DFT-r2SCAN run on Pt2Si (space group I4/mmm), in tension along [001], other stresses relaxed finished: lateral strain ε_lat parallel to [100] at 15% axial extension = -3.6 %
DFT-r2SCAN run on VN (space group Fm-3m), under [110] uniaxial tensile stress (remark: in r2SCAN the structure is unstable, or nearly so, even before it's strained) finished: lateral strain ε_lat normal to the plane containing the load axis and [001] at 15% longitudinal tensile strain = -6.4 %, lateral strain ε_lat normal to the plane containing the load axis and [001] at 17.5% longitudinal tensile strain = -6.8 %, lateral strain ε_lat normal to the plane containing the load axis and [001] at 20% longitudinal tensile strain = -7.2 %, lateral strain ε_lat normal to the plane containing the load axis and [001] at 22.5% longitudinal tensile strain = -7.4 %, lateral strain ε_lat normal to the plane containing the load axis and [001] at 25% longitudinal tensile strain = -7.4 %, lateral strain ε_lat normal to the plane containing the load axis and [001] at 27.5% longitudinal tensile strain = -7.4 %
DFT-r2SCAN run on Mo (space group Im-3m), ordered alloy formed by replacing 1 out of every 16 Mo atoms with V, neutral Mo15V supercell, space group Pm-3m, uniaxial tension along [100], transverse stresses relaxed finished: lateral strain ε_lat parallel to [010] at 15% axial extension = -4.2 %, lateral strain ε_lat parallel to [010] at 17.5% axial extension = -5.1 %
r2SCAN+rVV10 run on SnS2 (space group P-3m1), 1T, uniaxial stress, tensile along [2-1-10], other stress components fully relaxed finished: lateral strain ε_lat normal to the plane containing the load axis and [01-10] at 1% longitudinal tensile strain = -0.3 %, lateral strain ε_lat normal to the plane containing the load axis and [01-10] at 2.5% longitudinal tensile strain = -0.8 %, lateral strain ε_lat normal to the plane containing the load axis and [01-10] at 5% longitudinal tensile strain = -1.8 %, lateral strain ε_lat normal to the plane containing the load axis and [01-10] at 7.5% longitudinal tensile strain = -2.7 %, lateral strain ε_lat normal to the plane containing the load axis and [01-10] at 10% longitudinal tensile strain = -3.7 %, lateral strain ε_lat normal to the plane containing the load axis and [01-10] at 12.5% longitudinal tensile strain = -4.4 %
DFT-r2SCAN run on WC (space group P-6m2), WC-type phase, stretched in the [10-11] direction under uniaxial stress conditions finished: lateral strain ε_lat parallel to [-12-10] at 13.8% axial extension = -2.2 %, lateral strain ε_lat parallel to [-12-10] at 15% axial extension = -2.3 %
DFT-r2SCAN run on InAs (space group F-43m), [110] compression with full transverse and shear relaxation finished: strain perpendicular to both the compression axis and [001] at 0.8% axial shortening = 0.0 %, strain perpendicular to both the compression axis and [001] at 2% axial shortening = 0.0 %, strain perpendicular to both the compression axis and [001] at 4% axial shortening = 0.1 %, strain perpendicular to both the compression axis and [001] at 6% axial shortening = 0.1 %, strain perpendicular to both the compression axis and [001] at 8% axial shortening = 0.2 %, strain perpendicular to both the compression axis and [001] at 10% axial shortening = 0.3 %
DFT-r2SCAN run on ZnS (space group F-43m), in tension along [100], other stresses relaxed finished: lateral strain ε_lat normal to the plane containing the load axis and [010] at 15% longitudinal tensile strain = -4.7 %, lateral strain ε_lat normal to the plane containing the load axis and [010] at 17.5% longitudinal tensile strain = -5.2 %, lateral strain ε_lat normal to the plane containing the load axis and [010] at 20% longitudinal tensile strain = -5.7 %, lateral strain ε_lat normal to the plane containing the load axis and [010] at 22.5% longitudinal tensile strain = -6.2 %, lateral strain ε_lat normal to the plane containing the load axis and [010] at 25% longitudinal tensile strain = -6.6 %, lateral strain ε_lat normal to the plane containing the load axis and [010] at 27.5% longitudinal tensile strain = -6.9 %
DFT-r2SCAN run on Ru (space group Fm-3m), under [110] uniaxial tensile stress (remark: past the first instability in r2SCAN) finished: lateral strain ε_lat normal to the plane containing the load axis and [001] at 5% longitudinal tensile strain = 0.0 %, lateral strain ε_lat normal to the plane containing the load axis and [001] at 7.5% longitudinal tensile strain = -0.1 %, lateral strain ε_lat normal to the plane containing the load axis and [001] at 10% longitudinal tensile strain = -0.2 %, lateral strain ε_lat normal to the plane containing the load axis and [001] at 12.5% longitudinal tensile strain = -0.4 %, lateral strain ε_lat normal to the plane containing the load axis and [001] at 15% longitudinal tensile strain = -0.5 %, lateral strain ε_lat normal to the plane containing the load axis and [001] at 17.5% longitudinal tensile strain = -0.5 %
DFT-r2SCAN run on NbN (space group Fm-3m), under a constant hydrostatic tension of 2 GPa, in tension along [100], other stresses relaxed, stress and strain counted from the hydrostatic state (remark: in r2SCAN the structure is unstable, or nearly so, even before it's strained) finished: lateral strain ε_lat normal to the plane containing the load axis and [010] at 15% longitudinal tensile strain = -2.5 %
DFT-r2SCAN run on RuSi (space group Pm-3m), uniaxial tension along [100] superimposed on a constant hydrostatic pressure of 8 GPa, other stress components relaxed, stress and strain relative to the hydrostatic state (remark: past the first instability in r2SCAN) finished: lateral strain ε_lat parallel to [010] at 10% axial extension = -2.5 %, lateral strain ε_lat parallel to [010] at 10.9% axial extension = -2.8 %, lateral strain ε_lat parallel to [010] at 12.5% axial extension = -3.4 %, lateral strain ε_lat parallel to [010] at 15% axial extension = -4.4 %
DFT-r2SCAN run on Si2N2O (space group Cmc21), sinoite structure, axes c < b < a, in tension along [010], other stresses relaxed finished: lateral strain ε_lat parallel to [100] at 1% axial extension = -0.2 %, lateral strain ε_lat parallel to [100] at 2.5% axial extension = -0.6 %, lateral strain ε_lat parallel to [100] at 5% axial extension = -1.3 %, lateral strain ε_lat parallel to [100] at 7.5% axial extension = -2.1 %, lateral strain ε_lat parallel to [100] at 10% axial extension = -2.9 %, lateral strain ε_lat parallel to [100] at 12.5% axial extension = -3.5 %
DFT-r2SCAN run on AlAs (space group F-43m), under [211] uniaxial tensile stress finished: lateral strain ε_lat parallel to [01-1] at 15% axial extension = -2.8 %, lateral strain ε_lat parallel to [01-1] at 17.5% axial extension = -2.9 %, lateral strain ε_lat parallel to [01-1] at 20% axial extension = -3.0 %, lateral strain ε_lat parallel to [01-1] at 22.5% axial extension = -2.9 %
DFT-r2SCAN run on VSi2 (space group P6222), C40 phase, under uniaxial tensile stress along [2-1-10] (remark: run without spin, though a magnetic state lies lower at the highest stress) finished: lateral strain ε_lat normal to the plane containing the load axis and [0001] at 1% longitudinal tensile strain = -0.1 %, lateral strain ε_lat normal to the plane containing the load axis and [0001] at 2.5% longitudinal tensile strain = -0.2 %, lateral strain ε_lat normal to the plane containing the load axis and [0001] at 5% longitudinal tensile strain = -0.4 %, lateral strain ε_lat normal to the plane containing the load axis and [0001] at 7.5% longitudinal tensile strain = -0.6 %, lateral strain ε_lat normal to the plane containing the load axis and [0001] at 10% longitudinal tensile strain = -0.6 %, lateral strain ε_lat normal to the plane containing the load axis and [0001] at 12.5% longitudinal tensile strain = -0.7 %
DFT-r2SCAN run on BeCu (space group Pm-3m), under [110] uniaxial tensile stress (remark: past the first instability in r2SCAN) finished: lateral strain ε_lat parallel to [001] at 7.5% axial extension = -4.1 %, lateral strain ε_lat parallel to [001] at 10% axial extension = -5.0 %, lateral strain ε_lat parallel to [001] at 12.5% axial extension = -5.7 %, lateral strain ε_lat parallel to [001] at 15% axial extension = -6.3 %, lateral strain ε_lat parallel to [001] at 17.5% axial extension = -6.7 %, lateral strain ε_lat parallel to [001] at 20% axial extension = -7.1 %
DFT-r2SCAN run on TiN (space group Fm-3m), ordered alloy formed by replacing 1 out of every 8 N atoms with C, neutral Ti8N7C cell of symmetry Fm-3m, in tension along [100], other stresses relaxed finished: lateral strain ε_lat parallel to [010] at 1% axial extension = -0.2 %, lateral strain ε_lat parallel to [010] at 2.5% axial extension = -0.4 %, lateral strain ε_lat parallel to [010] at 5% axial extension = -0.8 %, lateral strain ε_lat parallel to [010] at 7.5% axial extension = -1.2 %, lateral strain ε_lat parallel to [010] at 10% axial extension = -1.5 %, lateral strain ε_lat parallel to [010] at 12.5% axial extension = -1.9 %
DFT-r2SCAN run on Ni3Si (space group Pm-3m), L12 structure, in tension along [100], other stresses relaxed (remark: run without spin, though a magnetic state lies lower at the highest stress) finished: lateral strain ε_lat normal to the plane containing the load axis and [010] at 1% longitudinal tensile strain = -0.3 %, lateral strain ε_lat normal to the plane containing the load axis and [010] at 2.5% longitudinal tensile strain = -0.8 %